DFT results

* ZrWN2 (P-6m2), (11-20) facet, film 5.5 angstroms in thickness: PET-OMAD-S (machine-learned potential) specific surface energy 1.07 J m-2
* Ag2NiSn (Pmn21), (100) facet, film 6.8 angstroms in thickness: PBEsol specific surface energy 0.96 J m-2
* CuAuSn (I4/mmm), (001) facet, film 19.4 angstroms in thickness: MACE-MPA-0 (machine-learned potential) specific surface energy 0.51 J m-2
* ordered PtGe0.5Si0.5 (Pmc21), (010) facet, film 12.2 angstroms in thickness: LDA (remark: doubtful: it includes the strain energy of another functional's geometry) specific surface energy 2.19 J m-2